crystal	space group	functional	result
Pd7Co	I4/mmm	r²SCAN	magnetic moment at the Co site 2.36 μ_B
HgBaGeS4	Ama2	r²SCAN+rVV10 shifted to the HSE06 gap	na(589 nm) 2.34; refractive index at 589 nm for light polarized along b 2.40; index of refraction along c at a wavelength of 589 nm 2.55
Hf3RhZn2	P4/mmm	r²SCAN	worst-axis resistivity scaling figure of merit ρ0 × λ 29.1 ×10⁻¹⁶ Ω m²
USrCl6	R-3	HSE	max. abs. magnetic moment per U atom (within atomic spheres) 1.88 μ_B
Ti2Fe2Ir2InGa	P-4m2	r²SCAN	volume-specific absorption cross-section σ_abs/V of a small sphere in H₂O (400–700 nm) 10 μm²/μm³; volume-specific absorption cross-section σ_abs/V of a small sphere in H₂O (700–1350 nm) 5.0 μm²/μm³
Sn6AuPt3	R-3m	r²SCAN	C11 146 GPa; C12 87.8 GPa; C13 71.1 GPa; C33 183 GPa; C44 19.1 GPa; C14 5.7 GPa
Pt8Rh2Zr	C2/m	r²SCAN	absolute value of the spin moment μS at the Rh site (SOC included) 0.48 μ_B; absolute value of the spin moment μS at the Pt site (SOC included) 0.11 μ_B; total spin magnetization with SOC 1.75 μB per formula unit
Mn8Ta3Si	P3m1	r²SCAN	DOS at the Fermi level (SOC included) 0.70 per eV per atom; cohesive energy Ec including the spin-orbit interaction 4.47 eV per atom